First-principles data

compound	space group	theory	density [g/cm³]	energy above competing phases [meV/atom]	cohesive energy [eV/atom]	states at Fermi level [per eV per atom]
Gd3B2N3	Cmmm, orthorhombic	r2SCAN	8.52	8	6.30	0.18